According to PBEsol ΔSCF on r2SCAN+rVV10 geometries, a surface O atom (bonded to 3 Al; accepting an H bond from O; 2.9 Å below the adsorbate-free surface's top heavy atom) beside intact adsorbed W(CO)6 on amorphous Al2O3 with 7.2 OH per nm² (coverage 0.90 per nm²) (remark: its lab check passed, but had no case like this; one small patch, and a learned potential made the glass; the surface is metastable, as it has a lower form; a bond of the surface opens) has a core-level O 1s binding energy (from the vacuum level of the adsorbate-free surface, calibrated to one measured line) of 535.86 eV and a core-level O 1s binding-energy shift (relative to the substrate's own line) of -0.18 eV.
According to DFT-HSE06, the (Be_C–Mg_C) defect complex in carbon in Fd-3m (charge +1, spin 1/2, about Cs symmetry, nucleus: C with 3 C at 1.48 to 1.52 Å and 1 Mg at 2.02 Å, with the most spin, mean of 2 alike) has a principal ¹³C hyperfine value (smallest in size) of 31.7 MHz, a principal ¹³C hyperfine value (middle in size) of 32.1 MHz, a principal ¹³C hyperfine value (largest in size) of 178 MHz and a core-polarization part of the isotropic ¹³C hyperfine coupling of -56.6 MHz.
At the HSE06 on r2SCAN geometries level, a Ga atom (bonded to 4 O; 3.80 Å from the defect) at an O vacancy (charge 0; the missing O was bonded to 3 Ga; nearest metals Ga at 1.4 Å, Ga at 1.5 Å, Ga at 2.3 Å, Ga at 3.3 Å and Ga at 3.3 Å) in amorphous Ga2O3 (remark: such values missed their lab check; a learned potential made the glass) shows a quadrupole coupling C_Q of ⁷¹Ga of -18.3 MHz.
At the DFT-HSE06 level, a Si_B center in h-boron nitride (at the measured lattice, charge 0, spin 1/2, about C3v symmetry, nucleus: N with 3 B at 1.45 Å, 3.8 Å from the atom with the most spin, mean of 6 alike) shows an isotropic ¹⁴N hyperfine coupling a of 0.73 MHz, an axial ¹⁴N hyperfine coupling b (A∥ = a + 2b) of 0.17 MHz, a quadrupole coupling eQVzz/h of ¹⁴N of -0.12 MHz, a field-gradient asymmetry η of 0.30 and a net spin on the atom (in its Voronoi cell) of 0.002 electrons.
According to HSE06 on r2SCAN geometries, Br-substituted ZnTe (F-43m, Te-site dopant fraction 6.25%, dopant concentration 1.1×10²¹ cm⁻³) (periodic array of neutral dopants, at the undoped r2SCAN+rVV10 lattice, no spin-orbit coupling) (remark: not checked against measurements) has a shift of the valence band edge on doping (aligned at the host's cores) of -0.128 eV, a spectral weight kept by the valence band edge of 94 %, a share of the valence band edge on Br of 1.2 %, a shift of the conduction band edge on doping (aligned at the host's cores) of -0.330 eV, a spectral weight kept by the conduction band edge of 87 % and a share of the conduction band edge on Br of 3.8 %.
At the DFT-r2SCAN level, an O atom (bonded to 3 In and 2 Zn; 3.95 Å from the defect) at an O vacancy holding two H (charge 0; as two H on metals; the missing O was bonded to 1 In and 2 Zn; nearest metals Zn at 2.0 Å, In at 2.0 Å, Zn at 2.3 Å, In at 3.2 Å and Ga at 3.5 Å) in amorphous indium gallium zinc oxide with an atomic ratio of In:Ga:Zn = 3:1:2 (remark: not checked against measurements; a learned potential made the glass; with the core hole its sign may differ) shows an initial-state O 1s binding-energy shift (relative to its element's mean in the defect-free film) of 0.07 eV and an initial-state O 1s binding-energy shift (relative to the same atom without the defect) of -0.07 eV.
At the HSE06 on r2SCAN geometries level, a Ga atom (bonded to 4 O; 2.94 Å from the defect) at an O vacancy holding one H (charge +1; as H on metal; the missing O was bonded to 3 Ga; nearest metals Ga at 1.7 Å, Ga at 2.0 Å, Ga at 2.3 Å, Ga at 3.3 Å and In at 3.5 Å) in amorphous In-Ga-O with In:Ga = 1:1 (remark: such values missed their lab check; a learned potential made the glass; the sign means little, as η is near 1) shows a quadrupole coupling C_Q of ⁷¹Ga of -14.3 MHz.
At the r2SCAN+rVV10 level, a shorted capacitor of polar (Pca21) Hf0.5Zr0.5O2 (001) between W(110) electrodes (8 cation planes thick, ordered alloy, bcc W strained to fit the film, abrupt single-domain model, polarization counted from cubic fluorite, polarized from bottom to top, with one added H atom between cation planes 7 and 8 from the bottom, one per 79 Å², neutral cell, planes counted from the interface that the polarization points away from) (remark: not checked against measurements) shows a mean cation Bader charge in cation plane 7 of 2.66 e and a mean cation Bader charge in cation plane 8 of 2.23 e.
At the r2SCAN+rVV10 level, Sr/W co-substituted ZrO2 (monoclinic, P21/c) with cation fractions of 6.25% and 6.25%, respectively (stress-free, one quasi-random Zr28Sr2W2O64 cell) (remark: not checked against measurements) shows an energy relative to the polar Pca21 phase of -15.9 meV per formula unit.
According to DFT-r2SCAN, a Si dangling bond (backed by three C) with added OH near the interface of SiO2 on the polar faces of 4H-SiC (model 2) (0.8 Å into the 4H-SiC from interface 1, the Si face, (0001), of 4H-SiC against SiO2) (remark: one site in one model; shallow levels aren't counted; a lower structure may be missing; its depth differs with its charge) has a stable charge across the gap of 4H-SiC of 0.00 e.
At the rev-vdW-DF2//r2SCAN+rVV10 level, the reaction AsH2C(CH3)3(g) → AsHC(CH3)3* + H* (dissociative adsorption) at two top atoms that face each other across a trough (bare Si and bare Si) on hydrogen-passivated silicon (110) surface outside the reaction site (1.25 nm² cell) (remark: not checked against measurements) shows a reaction energy (from the separated reactants to the product) of -2.63 eV.
At the CCSD(T)//ωB97X-D3(BJ) level, SiH(CH3)3 + SiCl2 → CH3Si(CH3)2SiHCl2 (insertion, gas phase) shows a reaction enthalpy at 298 K of -142.8 kJ/mol.
At the RPBE level, C diffusion along the coincidence interface of Rh(111) with TiN(001) (matched at 16:11 surface cells, rotated by 4.3°, TiN strained by 2.4% and -0.8%) (remark: the same calculation in r2SCAN missed its lab check; an idealized interface) shows an activation energy including any defect formation (along [-101]) of 1.24 eV, an activation energy including any defect formation (along [1-21]) of 1.24 eV, an activation energy in the easiest direction minus the bulk's of -0.30 eV and an activation energy in the easiest direction minus the bulk's, plus the segregation energy of -0.97 eV.
At the r2SCAN+rVV10 level, an MFM capacitor at 0 V (ferroelectric: Pca21 Hf0.5Zr0.5O2 (111), both electrodes: Rh (111)) (6 cation planes thick, ordered alloy, fcc Rh strained to fit the film, abrupt single-domain model, polarization counted from cubic fluorite, with 1/2 O removed for each outermost cation at its top interface, polarized away from the top interface) (remark: the same calculation in HSE06 missed its lab check) shows an electron barrier (interface that the polarization points away from) of 1.79 eV, an electron barrier (interface that the polarization points toward) of 2.15 eV, a hole barrier (interface that the polarization points away from) of 2.78 eV and a hole barrier (interface that the polarization points toward) of 2.43 eV.
At the RPBE ΔSCF on r2SCAN+rVV10 geometries level, a Cl atom (bonded to Mo) of intact adsorbed MoO2Cl2 on clean Cu(100) (coverage 0.99 per nm²) (remark: not checked against measurements; at best metastable, as a reacted form is lower; a charge-transfer final state, so the main line may lie higher) shows a core-level Cl 2p3/2 binding-energy shift (relative to Cl bonded to Mo in gaseous MoO2Cl2, after adding the adsorbate-free surface's work function) of -3.56 eV.
At the DFT-r2SCAN level, an In_P center in ZB indium phosphide (net spin 2 μB at charge +2 and 3 μB at charge +1) (remark: the spin is unsure; such energies were too low in their lab check) shows a vertical emission energy if radiative (electron capture at charge +2) of 0.76 eV and a vertical photoionization energy (hole release from charge +2) of 0.27 eV.
According to r2SCAN+rVV10, a Ge dangling bond (backed by three Si) near the interface of SiO2 on relaxed Si0.75Ge0.25(001) (0.5 Å into the Si0.75Ge0.25 from interface 2, total charge 0, reaction: Ge• + HF → Ge-F + H) (remark: one path at one site in one model; the released atom ends up bonded, not free; not checked against measurements) has an energy of the initial state relative to the neutral dangling bond alone and HF in the gas of -0.32 eV and an energy of the transition state relative to the neutral dangling bond alone and HF in the gas of 0.94 eV.
At the ωB97M-V//r2SCAN+rVV10 level, the reaction Fe* + 3 F* + 2 SiCl4(g) → Fe vacancy + FeFCl2(g) + 2 SiFCl3(g) at a top Fe atom (originally bonded to 5 F) on fivefold-coordinated site on FeF3(01-12) (1.33 nm² cell) (remark: r2SCAN+rVV10 missed its lab check on which materials etch) shows an overall reaction energy per atom removed of 3.31 eV.
At the rev-vdW-DF2 level, an adsorbed Si atom on the Ru(10-11) surface (1.5 Si atoms/nm², most stable site) shows a largest displacement of a host atom of 0.08 Å and a strain energy of the host lattice of 0.14 eV.
At the HISS level, an S vacancy plus Cl close to the interface between amorphous HfO2 and a WS2 monolayer (1.5 Å into the monolayer WS2 from interface 1) (remark: one site in one model; includes a wider rearrangement of the stack; its depth differs with its charge; not checked against measurements) shows a binding energy (positive if bound) relative to a free Cl atom (charge -1 before and after) of 2.77 eV, a binding energy (positive if bound) relative to a free Cl atom (charge -2 before and after) of 3.58 eV and a binding energy (positive if bound) relative to a free Cl atom (Fermi level at the CBM of monolayer WS2) of 3.47 eV.
At the ωB97X-D3(BJ) level, gaseous Ti(NMe2)3(O2CH) (name: tris(dimethylamido)(formato)titanium) shows a zero-point energy of 7.386 eV.
At the r2SCAN+rVV10//rev-vdW-DF2 level, HCOOH* decomposition to COOH* + H* over Mo(110) in the presence of coadsorbed ethylcyclopentadienyl (EtCp) at 2.3 nm⁻² (1.75 nm² cell) (remark: not checked against measurements) shows a reaction energy (each species adsorbed separately) of -0.54 eV.
According to DFT-r2SCAN, a Zn atom (bonded to 4 O and 1 H; to 4 O without the defect; 2.18 Å from the defect) at interstitial H (charge -1; as H on metal; nearest metals Ga at 1.7 Å, Zn at 2.2 Å, In at 2.2 Å, Zn at 2.8 Å and In at 3.1 Å) in amorphous In-Ga-Zn oxide (In:Ga:Zn = 1:1:2) (remark: not checked against measurements; a learned potential made the glass; usually not the lowest form at this charge; without the cell's charged background, about 0.2 eV higher per unit of positive charge; with the core hole its sign may differ) has an initial-state Zn 1s binding-energy shift (relative to its element's mean in the defect-free film) of -0.01 eV and an initial-state Zn 1s binding-energy shift (relative to the same atom without the defect) of 0.16 eV.
At the DFT-HSE06 level, a Ti_i center in 2H-tungsten disulfide (remark: a lower state may be missing; a less sure level; may be too deep; less sure for a partly filled d or f shell; this method missed its lab check) shows a transition level below conduction band (+1/0) of 0.11 eV.
According to PBE0-D3(BJ)/SMD//B3LYP-D4 with no outer waters, the displacement of 2 H2O from aqueous [Fe(C3H2O4)(H2O)4] by C3H2O4²⁻ to form [Fe(C3H2O4)2(H2O)2]²⁻ (ligand, in any protonation state: malonate) (remark: the same calculation in ωB97M-V/SMD missed its lab check; the method's mean absolute error on like measurements is 10.0 log units) has a log10 of the binding constant at 25 °C of 10.1.
According to DFT-r2SCAN, the (Be_Al–H_i) defect complex in wurtzite aluminum nitride (charge 0, C3v symmetry, atom: the defect's Be, with 3 N, 1 H and 3 Al as neighbours) has an on-site force constant (stiffest axis, with all other atoms held) of 13.5 eV/Å², an on-site force constant (middle axis, with all other atoms held) of 13.5 eV/Å² and an on-site force constant (softest axis, with all other atoms held) of 8.84 eV/Å².
According to CCSD(T)//ωB97X-D3(BJ), Al(CH3O)2F + CH3OH → Al(CH3O)3 + HF (gas-phase protonolysis) has a reaction enthalpy at 298 K of 47.5 kJ/mol.
At the HSE06 on r2SCAN+rVV10 geometries level, F on the O site at the 180° ferroelectric domain wall on the (100) plane in tetragonal BaTiO3 (with a and b clamped to SrTiO3, charge +1, defect at (0.5, 0.5, 0) of the non-polar parent's cell, one defect per 65 Å² of wall, wall moving held flat) (remark: not checked against measurements; may not be converged with the cell's length) shows a barrier for the same area of wall without the defect of 0.435 eV.
At the rev-vdW-DF2//r2SCAN+rVV10 level, the reaction La(acnac)* + Hacnac(g) → La(acnac)2* + H* (on O) (acnac = 4-iminopent-2-en-2-olate) at a top La atom (originally bonded to 6 O) on clean (0001) face of hexagonal-phase La2O3 (1.20 nm² cell) (remark: not checked against measurements; crowded by its periodic images) shows a reaction energy of the ligand's uptake of -1.44 eV.
According to RPBE on r2SCAN geometries, a Cu_N center in Ta4N3 (tantalum nitride) in I4/mmm (vacancy-ordered rock-salt structure, the lowest of the inequivalent sites) (remark: not checked against measurements) has a solution energy (against bulk Cu and N2) of 4.96 eV.
At the HSE06 on r2SCAN geometries level, an Au atom dissolved interstitially in amorphous Si2N2O (charge +1, Fermi level at mid-gap, mean over cells' lowest sites) (remark: not checked against measurements; a learned potential made the glass) shows a solution energy (against a free Au atom) of -0.35 eV.
At the RPBE//rev-vdW-DF2 level, the SiH3CH3* → CH3* + SiH3* step on Si-terminated tetragonal-phase MoSi2(112) at an Cl pre-coverage of 8.1 nm⁻² (1.24 nm² cell) (remark: not checked against measurements; the surface itself rearranges; the layer rearranges into a higher form than its reference, and a lower one may exist; the layer has a lower arrangement that the search missed; may include a further rebuilding of the surface) shows a reaction energy (each species adsorbed separately) of 1.40 eV.